1. TaCo2Ni (space group #119): PBEsol+DMFT largest lasting moment of a d shell in the paramagnet 0.510 μB, largest instantaneous moment of a d shell 1.494 μB, mass enhancement of the quasiparticles 1.746
2. Ta7Ni (space group #200): PBEsol+DMFT largest lasting moment of a d shell in the paramagnet 0.103 μB, largest instantaneous moment of a d shell 1.116 μB, mass enhancement of the quasiparticles 1.047
3. Y3FeIn5 (space group #189): PBEsol+DMFT (remark: not the ground state) largest lasting moment of a d shell in the paramagnet 2.010 μB, largest instantaneous moment of a d shell 2.378 μB
4. FeCo3 (space group #221): PBEsol+DMFT largest lasting moment of a d shell in the paramagnet 1.769 μB, largest instantaneous moment of a d shell 2.361 μB
5. Nb2Fe3Co (space group #194): PBEsol+DMFT largest lasting moment of a d shell in the paramagnet 0.601 μB, largest instantaneous moment of a d shell 1.893 μB, mass enhancement of the quasiparticles 1.611
6. Ca2Fe2N3 (space group #12), -1.6% uniaxial strain along [010]: PBEsol+DMFT largest lasting moment of a d shell in the paramagnet 1.027 μB, largest instantaneous moment of a d shell 2.172 μB, mass enhancement of the quasiparticles 2.119
7. cesium tetrafluoromanganate(II) (space group #139): PBEsol+DMFT largest lasting moment of a d shell in the paramagnet 4.917 μB, largest instantaneous moment of a d shell 4.925 μB
8. Fe3CoNi4 (space group #123), on the lattice of Fe3CoPt4: PBEsol+DMFT largest lasting moment of a d shell in the paramagnet 2.717 μB, largest instantaneous moment of a d shell 2.887 μB
9. Mn2GeSn (space group #123): PBEsol+DMFT (remark: not the ground state) largest lasting moment of a d shell in the paramagnet 1.805 μB, largest instantaneous moment of a d shell 2.555 μB, mass enhancement of the quasiparticles 3.706
10. Zr4TiTaN6 (space group #38): PBEsol+DMFT largest lasting moment of a d shell in the paramagnet 0.059 μB, largest instantaneous moment of a d shell 1.417 μB, mass enhancement of the quasiparticles 1.036
11. MnCoZn2 (space group #139), at 3 GPa: PBEsol+DMFT largest lasting moment of a d shell in the paramagnet 3.211 μB, largest instantaneous moment of a d shell 3.394 μB
12. FeCo4Cu3 (space group #47), +1% biaxial strain in the (100) plane: PBEsol+DMFT largest lasting moment of a d shell in the paramagnet 2.205 μB, largest instantaneous moment of a d shell 2.559 μB
13. MnRu2Li (space group #225): PBEsol+DMFT (remark: not the ground state) largest lasting moment of a d shell in the paramagnet 1.375 μB, largest instantaneous moment of a d shell 2.403 μB, mass enhancement of the quasiparticles 2.143
14. LaRhSi2 (space group Cmcm): PBEsol+DMFT largest lasting moment of a d shell in the paramagnet 0.033 μB, largest instantaneous moment of a d shell 1.154 μB, mass enhancement of the quasiparticles 1.021
15. VSiGe (space group P3112): PBEsol+DMFT largest lasting moment of a d shell in the paramagnet 0.244 μB, largest instantaneous moment of a d shell 1.860 μB, mass enhancement of the quasiparticles 1.248
16. Ca2CoPtN (space group #123): PBEsol+DMFT largest lasting moment of a d shell in the paramagnet 1.485 μB, largest instantaneous moment of a d shell 1.882 μB
17. Pt5PdCo6 (space group #71), +0.8% biaxial strain in the (001) plane: PBEsol+DMFT largest lasting moment of a d shell in the paramagnet 1.382 μB, largest instantaneous moment of a d shell 1.834 μB, mass enhancement of the quasiparticles 3.199
18. ZrRuMnAl (space group #216), +1.6% uniaxial strain along [001], other dimensions held: PBEsol+DMFT largest lasting moment of a d shell in the paramagnet 2.310 μB, largest instantaneous moment of a d shell 2.791 μB
19. TaNbCo5Ni (space group #123): PBEsol+DMFT largest lasting moment of a d shell in the paramagnet 0.237 μB, largest instantaneous moment of a d shell 1.726 μB, mass enhancement of the quasiparticles 1.507
20. Mn6ZnSnN2 (space group #123): PBEsol+DMFT largest lasting moment of a d shell in the paramagnet 1.577 μB, largest instantaneous moment of a d shell 2.462 μB, mass enhancement of the quasiparticles 3.664
21. Ni2Ag2In5Bi (space group #156), +1.5% biaxial strain in the (0001) plane: PBEsol+DMFT largest lasting moment of a d shell in the paramagnet 0.075 μB, largest instantaneous moment of a d shell 0.965 μB, mass enhancement of the quasiparticles 1.154
22. TaTiW4 (space group #12), -0.8% uniaxial strain along [010]: PBEsol+DMFT largest lasting moment of a d shell in the paramagnet 0.098 μB, largest instantaneous moment of a d shell 1.586 μB, mass enhancement of the quasiparticles 1.029
23. CrCoF6 (space group #148): PBEsol+DMFT largest lasting moment of a d shell in the paramagnet 3.861 μB, largest instantaneous moment of a d shell 3.878 μB
24. Cr4Ru (space group #87), -2% biaxial strain in the (100) plane: PBEsol+DMFT largest lasting moment of a d shell in the paramagnet 0.207 μB, largest instantaneous moment of a d shell 1.952 μB, mass enhancement of the quasiparticles 1.263